PtNi3Ge4 (space group Pm) by PET-OMat-S (machine-learned potential) -> V/N 14.5 Å3/atom
TiSi (space group Cmmm), ε_[001] = -0.8%, uniaxial by PBE -> V/N 14.6 Å3/atom
L12 NiPt3 (space group Pm-3m), -2.4% (110) biaxial strain by PBE -> V/N 14.3 Å3/atom
YGaTe2H2 (space group Pmm2) by PET-MAD-S 1.6 (machine-learned potential) -> V/N 20.4 Å3/atom